Calculated properties

With r²SCAN+rVV10, we obtain for a surface O atom (bonded to Ti, and to Ti of the adsorbate; 0.3 Å above the adsorbate-free surface's top heavy atom) beside the adsorbed product of the step O-H* + Ti(OEt)4 → O-Ti(OEt)3* + EtOH on anatase TiO2(001) hydroxylated to 4.7 terminal OH groups/nm² (coverage 0.78 × 10¹⁴ cm⁻²) (remark: the real surface's full reconstruction is left out; the product may have lower forms) an O-Ti bond distance of 1.79 Å and an O–Ti bond length to the adsorbate of 1.84 Å.